Simulation summary

Crystal; Method; Remark; σEm,LR over samples, from the deepest site, q = +1 [eV]
interstitial H in amorphous In-Ga-Zn oxide (In:Ga:Zn = 1:1:4); DD-PBE0; "a learned potential made the glass; the activation energy is too high, to judge by measurements"; 0.10